Calculations on BaSr3Mg2Sb3As in Cm, #8 with DFT (r2SCAN) yield an electron effective mass of 0.36 m₀.
With rev-vdW-DF2, we obtain for Rb3KI8 in Cm, #8 (remark: doubtful) an electron effective mass of 0.26 m₀.